Calculated properties

According to r2SCAN meta-GGA, an O atom (bonded to 1 In and 2 Ga; 2.22 Å from the defect) at interstitial H (charge +1; as a hydroxyl; nearest metals Ga at 2.4 Å, Ga at 2.6 Å, In at 2.8 Å, In at 3.1 Å and Zn at 3.3 Å) in amorphous InGaZnO4 of low density (5.24 g/cm³) (remark: not checked against measurements; a learned potential made the glass; includes a lasting rearrangement of the glass; without the cell's charged background, about 0.2 eV higher per unit of positive charge; with the core hole its sign may differ) has an O 1s BE shift (initial state only) vs. mean O BE of the defect-free film of 0.11 eV and an initial-state O 1s core-level shift (CLS) from the same atom's binding energy in the pristine structure of 0.20 eV.